First-principles data

At the DFT (r2SCAN) level, Ba2 Ni1 Pd3 Sn4 (P-4m2) shows a N(E_F) with SOC of 0.58 per eV per atom.

At the DFT (r2SCAN) level, Sc2RhIrIn4 (Amm2) shows a N(E_F) with SOC of 0.46 per eV per atom.

At the DFT (r2SCAN) level, Co1 Pt2 Sc1 (P4/mmm) shows a N(E_F) with SOC of 0.33 per eV per atom and a binding energy per atom relative to free atoms (SOC included) of 5.56 eV per atom.

At the DFT (r2SCAN) level, Th2Zn17-type Th2Co17 shows a N(E_F) with SOC of 1.00 per eV per atom.

According to r2SCAN+rVV10, Te2 Y6 Zn1 (Pnma) has a N(E_F) with SOC of 0.57 per eV per atom.

At the DFT (r2SCAN) level, Au6 Ni1 Zn2 (C2/m) shows a N(E_F) with SOC of 0.31 per eV per atom.

According to r2SCAN+rVV10, Ba1 Sb2 Zr1 (R-3m) has a N(E_F) with SOC of 0.20 per eV per atom.

At the DFT (r2SCAN) level, Ag1 Ba2 Ga4 Sn3 (P-4m2) shows a N(E_F) with SOC of 0.44 per eV per atom.

According to r2SCAN+rVV10, Rb2Ni2USe4 (P-1) has a N(E_F) with SOC of 0.31 per eV per atom.

According to DFT (r2SCAN), Au6 Pd2 Ti1 (C2/m) has a N(E_F) with SOC of 0.44 per eV per atom.

According to DFT (r2SCAN), TlCuHg2F8 (P-1) has a N(E_F) with SOC of 0.05 per eV per atom.

According to DFT (r2SCAN), As1 Pt1 (P-3m1) has a N(E_F) with SOC of 0.37 per eV per atom.

At the r2SCAN+rVV10 level, As1 Bi1 Ga2 (P-4m2) shows a N(E_F) with SOC of 0.02 per eV per atom.

At the r2SCAN+rVV10 level, Ba1 Cu1 Sb2 (P4/nmm) shows a N(E_F) with SOC of 0.53 per eV per atom.

According to r2SCAN+rVV10, Br1 Hg1 K1 (P4/nmm) has a N(E_F) with SOC of 0.10 per eV per atom.

At the DFT (r2SCAN) level, Ga1 Sn2 Zr5 (I4/mcm) shows a N(E_F) with SOC of 0.81 per eV per atom.

According to r2SCAN+rVV10, Bi4 Pt2 Sr1 (P4_2/mnm) has a N(E_F) with SOC of 0.47 per eV per atom.

At the DFT (r2SCAN) level, Cr3 Ir4 W1 (I4/mmm) shows a N(E_F) with SOC of 0.76 per eV per atom and a binding energy per atom relative to free atoms (SOC included) of 5.70 eV per atom.

At the DFT (r2SCAN) level, Nb4Mo2Sn3C3 (C2/c) shows a N(E_F) with SOC of 0.54 per eV per atom.

At the DFT (r2SCAN) level, Ni4 Pt7 (P-1) shows a N(E_F) with SOC of 0.91 per eV per atom and a binding energy per atom relative to free atoms (SOC included) of 5.01 eV per atom.

At the DFT (r2SCAN) level, PuFe2AsN (Cmcm) shows a N(E_F) with SOC of 0.69 per eV per atom.

At the r2SCAN+rVV10 level, Sn1 Te5 Tl2 (I4/mcm) shows a N(E_F) with SOC of 0.03 per eV per atom.

At the DFT (r2SCAN) level, Fe1 Ir1 Ti6 (I4/mmm) shows a N(E_F) with SOC of 1.13 per eV per atom and a binding energy per atom relative to free atoms (SOC included) of 5.16 eV per atom.

According to DFT (r2SCAN), Ca1 Ga1 Ir1 Zn1 (Cmc2_1) has a N(E_F) with SOC of 0.50 per eV per atom.